an adatom of Se on free-standing monolayer PdSe2 (pentagonal) / r2SCAN+rVV10 (remark: depends on the cell's size; not checked against measurements) / binding energy of the free neutral atom to the sheet (positive if bound): 2.00 eV
zinc-blende-type AlN alloyed with B at a cation fraction of 2.08%, fully relaxed, single Al₄₇BN₄₈ SQS / r2SCAN+rVV10 (remark: not checked against measurements) / ΔE relative to wurtzite: 47.0 meV per formula unit
Si(100)-(2×1):H with one H per dimer atom, methoxo(methyl)bis(methylcyclopentadienyl)hafnium adsorbed, A = 1.18 nm² per cell / transition-state theory on optB88-vdW//r2SCAN+rVV10 (remark: not checked against measurements) / decadic logarithm of the molecular desorption rate constant in s⁻¹ at 150 °C: 9.0 / decadic logarithm of the molecular desorption rate constant in s⁻¹ at 250 °C: 10.9 / decadic logarithm of the molecular desorption rate constant in s⁻¹ at 350 °C: 12.1 / decadic logarithm of the molecular desorption rate constant in s⁻¹ at 450 °C: 13.0
a free-standing (110) film of 8 cation layers cut from polar orthorhombic (Pca21) HfO2, polar axis c, with 3 NH3 taken up on each face per 36 Å² cell / r2SCAN+rVV10 (remark: not checked against measurements) / mean Bader charge of 3-coordinate oxygen at the surface: -1.31 e / average metal–OH bond length of surface μ_1-OH: 2.05 Å / average Bader charge of surface OH bonded to 1 cation: -0.71 e
gas-phase reaction [AlMe2(OEt)]2 → 2 AlMe2(OEt) / a collision-limit estimate on PBE0-D3(BJ) (remark: not checked against measurements) / upper limit of log10 k∞ (k∞ in s⁻¹) at 200 °C: -5.9 / upper limit of log10 k∞ (k∞ in s⁻¹) at 300 °C: -1.2 / upper limit of log10 k∞ (k∞ in s⁻¹) at 400 °C: 2.0
gas-phase reaction Al(CH3CH2CH2CH2)(CH3)2 → AlH(CH3)2 + CH3CH2CHCH2 / optB88-vdW//PBE0-D3(BJ) (remark: the same calculation in ωB97M-V missed its lab check on main-group barriers; the saddle lies below the separated products) / activation enthalpy ΔH‡ at 298 K, one step: 95.3 kJ mol⁻¹
gaseous SiF2(OSiMe3), name: difluoro(trimethylsiloxo)silicon / ωB97X-D3(BJ) / zero-point vibrational energy: 3.335 eV
W2C (P-31m), Ag on C's site, the lowest of the inequivalent sites, rich limits set by the pure elements or spontaneous vacancies, ignoring other compounds / optB86b-vdW on r2SCAN geometries (remark: not checked against measurements) / dissolution energy of Ag from bulk Ag (W-rich): 5.86 eV / dissolution energy of Ag from bulk Ag (C-rich): 6.02 eV
hydrogen interstitial (H_i) in amorphous Ga-Zn oxide with Ga:Zn = 1:5, H attached to both Zn (1.61 Å) and Ga (1.72 Å), 2.46 Å from the closest O, charge state q = -1 / r2SCAN (remark: a learned potential made the glass; this method's wavenumbers just missed their lab check) / top harmonic frequency among the H vibrations: 1788 1/cm / net charge on H by Bader partitioning: -0.44 e
a-Si₃N₄ surface bearing 4.3 NH₂ groups and 4.3 NH groups per nm², MoO2Cl2 adsorbed on a full inhibitor layer of benzotriazole (bound by benzotriazole + NH2* → C6H4N3* + NH3; 3.4 per nm²), less one molecule per cell,, A = 1.16 nm² per cell / HSE06-D3(BJ)//r2SCAN+rVV10 (remark: not checked against measurements; one patch of a glass that a learned potential made; the slab has a lower form) / adsorption energy for molecular (undissociated) adsorption, negative if favourable: -1.40 eV
amorphous InGaZnO4 (cooled at 270 K/ps), mean spectrum of 32 random O atoms, defect-free, 1 eV broadening, energy scale calibrated to ZnO's measured peak / LAK with a full core hole on r2SCAN geometries (remark: not checked against measurements; a learned potential made the glass) / O K-edge peak absorption cross section (single peak): 0.90 Mb
the reaction CH3NH2* → CH2NH2* + H* on Ru(10-11) / harmonic transition-state theory on rev-vdW-DF2 (remark: this method missed its lab check on barriers) / log₁₀ of the forward rate constant kf (s⁻¹) at 200 °C: 7.4 / log₁₀ of the forward rate constant kf (s⁻¹) at 300 °C: 8.2 / log₁₀ of the forward rate constant kf (s⁻¹) at 400 °C: 8.8 / log10 of the reverse rate coefficient in s⁻¹ per surface site at 300 °C, for unit coverages of the reacting species: 4.5 / log10 of the reaction probability per gas-surface collision at 300 °C: 0.0
zinc-blende-type ZnO alloyed with Mg at a cation fraction of 58.3%, fully relaxed, single Mg₂₈Zn₂₀O₄₈ SQS / HSE06 on r2SCAN+rVV10 geometries (remark: not checked against measurements) / ΔE relative to wurtzite: 44.7 meV per formula unit
alpha-quartz silicon dioxide (P3₂21), vacancy–Li defect pair (Va_Si–Liᵢ), charge -2, spin 1/2, about C1 symmetry, nucleus: O with 2 Si at 1.60 to 1.65 Å, 4.83 Å from the atom with the most spin / HSE06 (remark: HSE06, which gave the structure, may spread the hole too far) / atomic p spin population ρp (PAW sphere): 0.009 electrons
hexagonal CaPt₂ (P6₃/mmc), r2SCAN-relaxed structure / LAK / a-axis ρ₀λ figure of merit in the constant-mean-free-path approximation: 20.3 ×10⁻¹⁶ Ω m² / (ρ₀λ)_c, constant mean free path: 24.6 ×10⁻¹⁶ Ω m² / ρλ product (constant mean free path, from the direction-averaged conductivity): 21.6 ×10⁻¹⁶ Ω m²
subsurface interstitial O under the Al/Ir-terminated IrAl(110) surface, 2.0 O atoms/nm², most stable site 2.15 to 4.3 Å deep / r2SCAN+rVV10 on rescaled rev-vdW-DF2 geometries (remark: the same calculation in rev-vdW-DF2 missed its lab check on pure metals; a whole plane shifted sideways, so it may depend on the slab's size) / O absorption energy relative to H₂O(g) − H₂(g) (negative if exothermic): 3.55 eV / energy with respect to surface-adsorbed O: 3.96 eV
amorphous In₂O₃, O atom (neighbours In at 2.07 Å (which has 6 O), In at 2.09 Å (5 O), In at 2.11 Å (5 O); 2.71 Å from the defect) at interstitial H (charge -1; as H on metal; nearest metals In at 2.0 Å, In at 2.0 Å, In at 2.6 Å, In at 2.8 Å and In at 3.4 Å) / HSE06 on r2SCAN geometries (remark: such values missed their lab check; a learned potential made the glass; usually not the lowest form at this charge) / C_Q (e²qQ/h) of ¹⁷O: 4.83 MHz / η (EFG): 0.76
atomic H on the stepped Ir(211) surface, 1.4 H/nm², most stable site / rev-vdW-DF2 / height of the hydrogen atom over the uppermost atoms of the pristine surface: 1.11 Å / nearest-neighbor H–Ir distance: 1.81 Å / atoms-in-molecules (AIM) charge of hydrogen: -0.14 e
zinc-blende ZnSe (F-43m), P on Se's site, with the pure elements as reservoirs / HSE06 (remark: not checked against measurements) / defect formation enthalpy with the Fermi energy at midgap: 1.68 eV / most stable charge state with the Fermi level at midgap: -1 e / formation energy at the VBM for charge state 0: 2.47 eV / formation energy at the VBM for charge state -1: 2.89 eV
the reaction TaNCl3* → TaCl3* + N* on N-terminated ε-TaN(10-11) / rev-vdW-DF2 (remark: this method puts whole depositions too far uphill) / reaction energy with each species adsorbed separately: 0.93 eV
CH₂ adsorbate on Mo(110) / r2SCAN+rVV10//rev-vdW-DF2 (remark: the same calculation in rev-vdW-DF2 missed its lab check) / formation energy (reference species: CH₄(g), H₂(g)): 0.19 eV
clean C54 TiSi₂(001) surface, C atom (bonded to O and 2 C) of intact adsorbed hexafluoroacetylacetone (enol), 0.64 nm⁻² coverage / r2SCAN on r2SCAN+rVV10 geometries (remark: the thin slab distorts; the surface is metastable, as it has a lower form) / initial-state Bader charge of C (no core hole): 0.57 e / Bader charge on core-ionised C, counting the hole's positive charge: -0.45 e / adsorbate's uptake of Bader electrons in response to core ionisation (overstates the charge transfer): 0.78
three-coordinated Si defect (2 × Si, 1 × O neighbors) near the interface of Si(001) with SiO₂, 1.2 Å into the Si from interface 1, total charge -1, reaction: Si-H → H in one of that atom's back bonds / r2SCAN + harmonic transition-state theory (remark: one path at one site in one model; a carrier stays in the bands, so the reacting atoms have another charge; only H's modes are counted; no tunnelling; the same calculation in HSE06 missed its lab check) / ratio of forward rate constants for H and D, kf(H)/kf(D), at 125 °C: 1.8 / ratio of forward rate constants for H and D, kf(H)/kf(D), at 400 °C: 1.6
nickel disilicide, (335) face, fluorite structure, unreconstructed, terrace ending in a whole Si-Ni-Si layer, vicinal to (111), lowest-energy edge termination in PBEsol at midway chemical potentials, whose least coordinated atom is Si with 5 neighbours, stoichiometric / RPBE on rescaled PBEsol geometries (remark: not checked against measurements) / WF: 4.67 eV